First-principles data

Task: estimate the r²SCAN result for LaAuO<sub>2</sub> (space group No. 58) (+1% (010) biaxial strain) (remark: doubtful).
Answer: hole mass (harmonic mean over directions) 1.052 m_e